Crystal; Method; Result
reaction of WO2Cl2 with Si2H6 to form WO2(SiH3)Cl and SiH3Cl in the gas phase; ωB97X-D3(BJ); "W-Si distance (new bond in the first product) 2.56 Å; W-Si Mayer bond order (new bond in the first product) 0.95; Hirshfeld charge on the W in the first product 0.68 e; Si-Cl distance (new bond in the second product) 2.05 Å; Si-Cl Mayer bond order (new bond in the second product) 1.13; Hirshfeld charge on the Si in the second product 0.34 e"
reaction of WCl5 with SiH2Cl2 to form W(SiHCl2)Cl4 and HCl in the gas phase; ωB97X-D3(BJ); "W-Si distance (new bond in the first product) 2.49 Å; W-Si Mayer bond order (new bond in the first product) 0.86; Hirshfeld charge on the W in the first product 0.36 e; H-Cl distance (new bond in the second product) 1.28 Å; H-Cl Mayer bond order (new bond in the second product) 0.99"